Simulation summary

## the reactant complex of the gas-phase insertion Nb(CH3)3Cl2 + SiH2 → Nb(SiH2Cl)(CH3)3Cl, singlet
ωB97M-V//ωB97X-D3(BJ) results
remark: not checked against measurements
enthalpy change from the free reactants at 298 K: -92.0 kJ/mol

## product complex for the gas-phase ligand-exchange reaction Hf(CH₃O)₄ + AlH₃ → HfH(CH₃O)₃ + AlH₂(CH₃O), singlet state
ωB97M-V//ωB97X-D3(BJ) results
remark: not checked against measurements
enthalpy change from the free reactants at 298 K: -181.6 kJ/mol

## reactant complex of the gas-phase reaction Si(CH3)3(N(CH3)2) + cyclo[OSiH2OSiH2OSiH2OSiH2] → Si(CH3)3(OSiH2OSiH2OSiH2OSiH2N(CH3)2), singlet; second reactant: a molecular model of a siloxane ring of four Si; surface modeled: silica
ωB97M-V//ωB97X-D3(BJ) results
remark: not checked against measurements
enthalpy change from the free reactants at 298 K: -22.3 kJ/mol

## the reactant complex of the gas-phase reaction Al(CH3)3 + cyclo[NHSiH2NHSiH2] → Al(NHSiH2NHSiH2CH3)(CH3)2, singlet; second reactant: a molecular model of a silazane ring of two Si; surface modeled: silicon nitride
PW6B95-D3(BJ)//ωB97X-D3(BJ) results
remark: not checked against measurements; a structure keeps a stray imaginary mode
enthalpy change from the free reactants at 298 K: -85.7 kJ/mol

## WCl₅···SiH₂ reactant complex on the gas-phase insertion pathway to W(SiH₂Cl)Cl₄, spin multiplicity 2
PW6B95-D3(BJ)//ωB97X-D3(BJ) results
remark: not checked against measurements; strong spin-orbit coupling is left out
enthalpy change from the free reactants at 298 K: -131.9 kJ/mol

## encounter complex in the gas-phase protolytic reaction of SnCl₂ with N₂H₄ yielding Sn(NH₂NH)Cl and HCl, singlet state
ωB97M-V//ωB97X-D3(BJ) results
remark: not checked against measurements
enthalpy change from the free reactants at 298 K: -102.0 kJ/mol

## product complex for the gas-phase ligand-exchange reaction MoF₆ + AlCl₃ → MoClF₅ + AlCl₂F, singlet state
ωB97M-V//ωB97X-D3(BJ) results
remark: not checked against measurements
enthalpy change from the free reactants at 298 K: -65.6 kJ/mol

## encounter complex for gas-phase conversion of TaF₅ and AlH(CH₃)₂ into TaHF₄ and Al(CH₃)₂F by ligand exchange, singlet state
r2SCAN-D4//ωB97X-D3(BJ) results
remark: not checked against measurements
enthalpy change from the free reactants at 298 K: -107.7 kJ/mol